Computed values

Within PBEsol, MoNi (Pmma) (+4.5% shear strain between [001] and [100]) is found to have a lowest optical-branch frequency at the BZ center (negative for an imaginary mode) of 71.26 cm-1.
In3AlNAs3 (Cm) was studied in PET-OMat-S (machine-learned potential), where its lowest optical-branch frequency at the BZ center (negative for an imaginary mode) equals 34.90 cm-1.
Within r²SCAN+D3(BJ), Cr2S3Se (P3m1) (at 4 gigapascals) is found to have a lowest optical-branch frequency at the BZ center (negative for an imaginary mode) of 40.37 cm-1.
ZrAl2Ge (I4/mmm) was studied in PET-OMAD-S (machine-learned potential), where its lowest optical-branch frequency at the BZ center (negative for an imaginary mode) equals 101.9 cm-1.
Within PBEsol, Ir2AuZn4 (Cmmm) is found to have a lowest optical-branch frequency at the BZ center (negative for an imaginary mode) of 60.84 cm-1, a λ of 0.169 and a mean free path of electrons at 300 K of 21.58 nm.
Within AM05, NaAlS2 (R-3m) is found to have a lowest optical-branch frequency at the BZ center (negative for an imaginary mode) of -102.3 cm-1.
Within PBEsol, TaRuNiCu (Pmmm) is found to have a lowest optical-branch frequency at the BZ center (negative for an imaginary mode) of 146.7 cm-1, a λ of 0.095 and a mean free path of electrons at 300 K of 27.30 nm.
Within PBEsol, NbTiGe2 (P2/m) is found to have a lowest optical-branch frequency at the BZ center (negative for an imaginary mode) of 47.80 cm-1, a λ of 0.643 and a mean free path of electrons at 300 K of 3.942 nm.
vacancy-ordered double perovskite cesium titanium(IV) chloride was studied in r2SCAN, where its lowest optical-branch frequency at the BZ center (negative for an imaginary mode) equals 53.14 cm-1, its isotropic average of the lattice thermal conductivity tensor at 300 K equals 0.604 W/mK and its directionally averaged lattice thermal conductivity at 300 K without isotope scattering equals 0.609 W/mK.
Rh2Ga2Ge (P-3m1) was studied in HSE06, where its lowest optical-branch frequency at the BZ center (negative for an imaginary mode) equals 122.2 cm-1.
Within r2SCAN, LiGaSeS (I212121) (biaxially strained by +1.5% in the (001) plane) is found to have a lowest optical-branch frequency at the BZ center (negative for an imaginary mode) of 91.30 cm-1, an average ε∞ of 4.941 and a polarization-averaged long-wavelength refractive index of 2.223.
Within Stillinger-Weber (force field), Hg3ZnTe4 (Pm) (uniaxial strain ε = -2.4% along [100]) is found to have a lowest optical-branch frequency at the BZ center (negative for an imaginary mode) of 38.94 cm-1.